compound  symmetry  case  functional  result
Mn4AlC2As  P-6m2  spins ferromagnetic  DFT-HSE06  D(E) averaged from about 0.2 eV below to about 0.2 eV above EF 0.335 states/eV per atom; DOS spin polarization near EF 1.63 %; maximum local spin moment 3.402 μ_B
Pd12Re  Im-3  -  r2SCAN-L  D(E) averaged from about 0.4 eV below to about 0.4 eV above EF 1.252 states/eV per atom
As2O2S  P1  P1 ordered phase, 67% dissimilar pairs  HSE06+D3  energy relative to the C2 ordering -22.31 meV atom⁻¹
HfVCo2B6  C2/m  -  DFT-HSE06  D(E) averaged from about 0.4 eV below to about 0.4 eV above EF 0.189 states/eV per atom
Ag3Pd2Sn  C2  under 10 GPa  DFT-r2SCAN  longest Pd–neighbour distance in the first coordination sphere 2.874 Å; volumetric strain -6.631 %
Al7Ni5  Pmm2  -  N12  D(E) averaged from about 0.4 eV below to about 0.4 eV above EF 0.447 states/eV per atom
TaV3B4  Pm  -  DFT (LDA)  D(E) averaged from about 0.4 eV below to about 0.4 eV above EF 0.317 states/eV per atom
Ga3Al3N4P2  P3m1  -4.5% uniaxial strain along [11-20], other dimensions held  PET-OMat-S (machine-learned potential)  strain energy Es 19.66 meV atom⁻¹; uniaxial stress σ (positive in tension) -10.19 GPa
Co4Nb8Sb3Sn  Cm  -  DFT-r2SCAN  heat of formation -0.1 eV per atom
Ga4Mn3  Immm  -  SevenNet-l3i5 (machine-learned potential)  lowest zone-center optical phonon frequency (negative if imaginary) -80.05 cm-1
B2GeIr2  I4/mmm  -  PET-OMAD-S (machine-learned potential)  lowest zone-center optical phonon frequency (negative if imaginary) 114.9 cm-1
Se2Ti  R3m  -  DFT (LDA)  D(E) averaged from about 0.2 eV below to about 0.2 eV above EF 0.639 states/eV per atom; average band velocity magnitude at EF 1.818 10⁵ m/s
CdPbSe4Sn2  P2/m  -  DFT-r2SCAN  unit-cell parameter a 7.308 Å; b lattice parameter 4.235 Å; c lattice constant 7.349 Å; crystallographic density Dx 6.763 g/cc; avg. NN distance rNN 2.961 Å
FeGePb  P4/mbm  -  DFT-PBEsol  magnetic moment per atom 0.5 μB/atom
FeCo2Pt3  Cm  -  DFT-HSE06  magnetic moment per atom 1.4 μB/atom
CaMgPH  R-3m  +2% biaxial strain in the (0001) plane, other dimensions held  HLE17  conduction-band effective mass 0.58 m₀